First-principles data

Crystal, Space group, Case, Functional, Remark, Result
Y3PbC, Pm-3m, r2SCAN structure, r²SCAN + Boltzmann transport with a constant mean free path, not checked against measurements, "transverse orbital magnetoresistance Δρ/ρ (averaged over three axes, with field times mean free path at 100 T nm) 0.52 %; transverse orbital magnetoresistance Δρ/ρ (averaged over three axes, with field times mean free path at 1000 T nm) 17 %; longitudinal orbital magnetoresistance Δρ/ρ (averaged over three axes, with field times mean free path at 100 T nm) 0.083 %; longitudinal orbital magnetoresistance Δρ/ρ (averaged over three axes, with field times mean free path at 1000 T nm) 1.6 %"
(100) surface of Si0.5Ge0.5 in the 2×1 reconstruction with one Cl at each end of every dimer, -, "etch step (*GeCl)(*Si)2SiCl + HCl(g) → (*Si)2SiCl2 + *GeHCl (HCl breaking the Si-Ge dimer bond), central Si, starting bonds to Cl/Si/Si/Ge = 2.05/2.34/2.36/2.47 Å, dissociation of the 2.47 Å bond, 1.22 nm² per cell", HSE06-D3(BJ)//r²SCAN+rVV10, r2SCAN+rVV10 missed its lab check on barriers; one random arrangement of the alloy, activation barrier (from the adsorbed state) 1.76 eV; transition-state energy (relative to the separated reactants) 1.58 eV; reverse barrier 1.68 eV; overall barrier (largest rise from any state to a later one) 1.76 eV
α-AlF3(01-12) with a single AlF3 ad-unit, -, "ligand transfer F* + SiHCl(CH3)2 → H* + SiFCl(CH3)2, which hands H to the added Al atom (originally bonded to 5 F), A = 1.92 nm² per surface cell", transition-state theory on ωB97M-V//r²SCAN+rVV10, r2SCAN+rVV10 missed its lab check on barriers; a lower path may exist; the barrier may be largely the molecule's release from another site, "log10 of the rate of crossing the barrier in s⁻¹ (from the gas at 1 Torr, per free site, 150 °C) -12.2; log10 of the rate of crossing the barrier in s⁻¹ (from the gas at 1 Torr, per free site, 250 °C) -9.9; log10 of the rate of crossing the barrier in s⁻¹ (from the gas at 1 Torr, per free site, 350 °C) -8.2; log10 of the rate constant of crossing the barrier in s⁻¹ (from the adsorbed state, 150 °C) -11.8; log10 of the rate constant of crossing the barrier in s⁻¹ (from the adsorbed state, 250 °C) -7.3; log10 of the rate constant of crossing the barrier in s⁻¹ (from the adsorbed state, 350 °C) -4.1"
B2 ScAg, -, -, RPBE, not checked against measurements, product ρλ of resistivity and mean free path (constant mean free path) 10.7 ×10⁻¹⁶ Ω m²
H/4H-SiC(0001) at a coverage of one H on every surface Si site, -, "etch step (*C)SiH3 + H(g) → *C• + SiH4(g) (H• breaking the last Si-C back bond, from the Si side; once the site has reacted with 2 H2), 0.98 nm² slab model", HSE06-D3(BJ)//r²SCAN+rVV10 with a ωB97M-V cluster correction, not checked against measurements; may include the relief of strain in an etched pit; on the hexagonally stacked one of this polytype's two terraces; other bonds change too, "reaction energy (from the separated reactants to the separated products) -1.70 eV; reaction energy (from the separated reactants to the adsorbed products, before desorption) -2.02 eV; desorption energy of the gaseous product 0.33 eV"
"silicon-rich a-SiN:H ([H] = 13 at.%, cell composition Si52N56H16)", -, "reaction Si-H + HF → Si-F + H2 of one molecule with one Si-H bond, at one 1.47 Å Si–H bond selected for a low transition-state energy, attacked Si coordinated by 1 H and 3 N, leaving H by 1 Si", rev-vdW-DF2 on r²SCAN+rVV10 geometries, "barely checked against measurements; the glass is a bond-switching model; probably about 0.2 eV too low, to judge by coupled cluster on molecules; the highest of 2 saddles; the H passes by way of another atom", transition-state energy (relative to the free gas and the empty glass) 0.98 eV; activation barrier (from the molecule's lowest state beside the bond) 0.05 eV
perovskite cell of 8 BaTiO3 units with 7 of its titanium atoms replaced by tin, -, "one quasi-random cell, stress-free, space group Pm-3m, pseudocubic axes a ≤ b ≤ c", r²SCAN+rVV10, this method missed its lab check, soft-mode frequency along a 131 cm-1; soft-mode frequency along b 131 cm-1; soft-mode frequency along c 131 cm-1; soft-mode share of the ionic permittivity along a 0.11; soft-mode share of the ionic permittivity along b 0.11; soft-mode share of the ionic permittivity along c 0.11
"C-doped InAs (F-43m, 6.25% of In sites substituted, 1.1×10²¹ cm⁻³)", -, "neutral dopants in a periodic supercell, lattice constants fixed at the undoped r2SCAN+rVV10 values, without SOC", HSE06 on r²SCAN geometries, not checked against measurements; its carriers are neither clearly free nor bound; the conduction band edge is ill-defined, shift on doping of the lowest level into which the conduction band edge splits -0.669 eV; spectral weight of the lowest level into which the conduction band edge splits 72 %; shift on doping of the second-lowest level into which the conduction band edge splits 1.565 eV; spectral weight of the second-lowest level into which the conduction band edge splits 24 %
Cu, Fm-3m, substitutional Ti atom, r2SCAN, -, Bader charge of Ti 1.41 e; magnetic moment of Ti 0.0 μB; relaxation volume 5.2 Å³; shortest Ti-Cu distance 2.57 Å
monoclinic (P21/c) HfO2, -, "clamped to the polar phase's (011) plane at +1% biaxial strain, in its own lowest orientation", r²SCAN+rVV10, -, mean Bader charge of Hf 2.72 e; mean Bader charge of O -1.36 e
Rh4 cluster adsorbed on the bare TiN(111) surface with Ti termination, -, "putative global minimum, unreacted with the surface", PBEsol, "the same calculation in r2SCAN+rVV10 missed its lab check; includes a change of the slab's own moment; a larger cell may hold a lower, longer shape; the slab's magnetism may be an artefact", binding energy per atom against isolated adatoms (positive if bound) 0.11 eV; energy to detach one atom as an isolated adatom 0.13 eV; energy per atom relative to the bulk metal -0.52 eV; binding energy per atom against free atoms (positive if bound) 7.19 eV; energy to split into adsorbed clusters of 2 and 2 atoms 0.24 eV
"Ge(111), with one H on each top Ge atom", -, "etch step (*Ge)SiHF2 + HF(g) → *GeH + SiHF3(g) (HF breaking the last Si-Ge back bond), 1.25 nm² cell", r²SCAN+rVV10, -, length of the new Ge-H bond in the product 1.54 Å
reaction Ir(acac)(CO)* → Ir(acac)* + CO* on Ir(111), -, acac: acetylacetonate, RPBE//rev-vdW-DF2, this method puts whole depositions too far uphill, reaction energy (each species adsorbed separately) 0.39 eV
hydrogen-terminated silicon (100)-(2×1) with one hydrogen atom at each end of every dimer, -, "band of the antisymmetric C-H stretch of CH3 bonded to O (the higher in wavenumber of 2 such; 2 modes per cell) at the reacting site after the step Si-H* + Si(nPr)(OMe)3 → Si-Si(nPr)(OMe)2* + MeOH, A_cell = 1.2 nm²", PBEsol, "not checked against measurements; the product may have lower forms; rough, from few k-points", "infrared intensity (per cell, summed over both in-plane directions) 56 km/mol"
gaseous SnH(vinyl), -, name: hydrido(vinyl)tin, binary-encounter-Bethe (BEB) theory on Hartree-Fock orbitals with an ωB97M-V threshold, not checked against measurements, peak total electron-impact ionization cross section 9.96 Å²; electron energy at the peak of the ionization cross section 58 eV
Pd on Fe(100) in pseudomorphic registry, -, 2 monolayers, r²SCAN+rVV10, -, work function 5.16 eV; shortest distance from the first layer to substrate Fe 2.55 Å; Bader charge per atom of the first layer -0.31 e; magnitude of the top layer's Hirshfeld spin moment per atom 0.09 μB; top layer's d-band centre relative to the Fermi level -1.48 eV